Calculated properties

[r2SCAN+rVV10] perovskite-type SrZrO3 with 1 Sr atom and 1 O atom removed from a cell of 8 formula units, most stable configuration found, stress-free, Pm symmetry, pseudocubic setting (a ≤ b ≤ c) (remark: this method missed its lab check): soft-mode frequency along a = 221 cm-1, soft-mode frequency along b = 223 cm-1, soft-mode frequency along c = 216 cm-1, soft-mode share of the ionic permittivity along a = 0.11, soft-mode share of the ionic permittivity along b = 0.14, soft-mode share of the ionic permittivity along c = 0.24
[HSE06-D3(BJ)//r2SCAN+rVV10 with a CCSD(T) cluster correction] (101) surface of α-cristobalite SiO2 with 4.9 Q³ silanols per nm², reaction O-H* + BH3 → O-BH2* + H2 (first ligand exchange), simulation cell of area 1.63 nm² (remark: not checked against measurements): adsorption energy before reaction (negative if bound) = -0.82 eV, reaction energy (from the separated reactants to the separated products) = -1.32 eV, reaction energy (from the separated reactants to the adsorbed products, before desorption) = -1.40 eV, desorption energy of the gaseous product = 0.08 eV
[rev-vdW-DF2//r2SCAN+rVV10] amorphous HfF4, reaction Hf(OCH3)2* + F* + Si(CH3)3(OCH3)(g) → Hf(OCH3)3* + SiF(CH3)3(g) at a top Hf atom (originally bonded to 6 F), 1.39 nm² cell (remark: not checked against measurements; one site of one small amorphous model): reaction energy of the ligand's uptake = -0.24 eV
[r²SCAN] amorphous In-Ga oxide (In:Ga = 3:1), Ga atom (neighbours O at 1.89, 1.90, 1.92, 2.10 and 2.19 Å; H at 1.88 Å; nearest metal Ga at 3.03 Å; 1.88 Å from the defect) at an O vacancy holding one H (charge -1; as H on metal; the missing O was bonded to 3 In and 1 Ga; nearest metals In at 1.9 Å, In at 2.0 Å, Ga at 2.1 Å, In at 2.7 Å and Ga at 3.7 Å) (remark: such values missed their lab check; a learned potential made the glass; it may ionize in a larger cell; metals trap two of the electrons, and in HSE06 such forms are almost never as stable as charge +1): quadrupole coupling C_Q of ⁷¹Ga = 13.5 MHz, field-gradient asymmetry η = 0.71
[r2SCAN-D4/SMD//B3LYP-D4] the aqueous cleavage of the Si-H bond of SiH3-H by HF with H3O⁺, 3 further explicit waters, etchant at 1 mol/L, its parts already together, direct path with no adduct (remark: this method missed its lab check): Gibbs energy barrier at 25 °C (largest rise from the reactants or any minimum reached first) = 85.6 kJ/mol, log10 of the Eyring rate per bond in s⁻¹ (25 °C, 1 mol/L of preassociated etchant) = -2.2
[PBEsol on r2SCAN geometries] chlorinated m-HfO2(-111) with 2.3 on-top Cl and 6.9 bridge-site Cl per nm², one impact of a neutral 50 eV Ar atom, incident along the normal, aimed at a point 0.1 Å from the highest Hf atom, on a line that passes 0.10 Å from Hf at the top and 1.27 Å from O 1.5 Å below the top, slab at 0 K, at the moment of the greatest force on the projectile (remark: not checked against measurements; one trajectory, not a mean): potential energy (relative to the slab at rest and the projectile far away) = 37.94 eV
[HSE06 ΔSCF on r2SCAN+rVV10 geometries] OH-terminated α-Al2O3(0001) with terminal and bridging OH densities of 5.1 and 5.1 nm⁻², respectively, surface Al atom (bonded to 4 O, and to O of the adsorbate; 1.6 Å below the adsorbate-free surface's top heavy atom) beside intact adsorbed EtOH, coverage 0.73 × 10¹⁴ cm⁻² (remark: a bond of the surface opens): core-level Al 2p3/2 binding-energy shift (relative to the substrate's own line) = 0.79 eV
[r2SCAN+rVV10] clean GaAs (110), reaction Si2H6(g) → SiH3* + SiH3* (dissociative adsorption; SiH3 goes to the Ga atom and SiH3 to the As atom) at two bonded surface atoms (bare Ga and bare As), surface supercell of 1.35 nm² (remark: not checked against measurements): adsorption energy before reaction (negative if bound) = -0.45 eV, reaction energy (from the separated reactants to the product) = -1.03 eV
[r2SCAN + harmonic transition-state theory] near-interface Si dangling bond with three N back-bonds at Si3N4 on both polar faces of Al0.25Ga0.75N, 5.1 Å into the amorphous Si3N4 from interface 2, the N face, (000-1), of Al0.25Ga0.75N against Si3N4, total charge 0, reaction: among the atoms of Si-H + NH3, a step that breaks Si-H, Si-H and N-H and forms Si-H, Si-H and H-N (remark: one path at one site in one model; a more direct path may be much lower; only H's modes are counted, with one too many at the saddle; no tunnelling; not checked against measurements): kinetic isotope effect on the forward rate, hydrogen over deuterium (at 125 °C) = 1.7, kinetic isotope effect on the forward rate, hydrogen over deuterium (at 400 °C) = 1.2, kinetic isotope effect on the reverse rate, hydrogen over deuterium (at 125 °C) = 1.7, kinetic isotope effect on the reverse rate, hydrogen over deuterium (at 400 °C) = 1.2
[r2SCAN on HSE06 geometries] 4H-SiC (P63mc), Pd on Si's site, 4H polytype, charge +1, spin 1/2, on the hexagonal site of Si, about C3v symmetry, nucleus: C with 3 Si at 1.88 to 1.90 Å and 1 Pd at 2.02 Å, 3.38 Å from the atom with the most spin, mean of 3 alike (remark: in a test radical the isotropic part was over 25% off the all-electron value): isotropic ¹³C hyperfine coupling a = 6.76 MHz, axial ¹³C hyperfine coupling b (A∥ = a + 2b) = 5.63 MHz
[r²SCAN] a Ga vacancy near the interface of Al2O3 on Ga-terminated GaAs(001), 6.1 Å into the GaAs from interface 1, the upper cation-terminated (001) face of GaAs against Al2O3, at a site bonded to 4 As (remark: one site in one model; a metastable level in HSE06; the defect moves or rebonds away from this site; not converged with the cell's size; the same calculation in HSE06 missed its lab check): transition level above valence band of GaAs (+1/0) = 0.62 eV
[DD-RSH-CAM] InAl3P4 (P-43m), Bi on In's site, an ordered alloy: zero phonon line (hole capture at charge 0) = 1.40 eV, relaxation energy (hole capture at charge 0) = 0.16 eV, mean phonon energy (hole capture at charge 0) = 43 meV, lower bound on the Huang Rhys factor (hole capture at charge 0) = 3.8, classical barrier to nonradiative capture (hole capture at charge 0) = 2.34 eV, emission peak if radiative (hole capture at charge 0) = 1.23 eV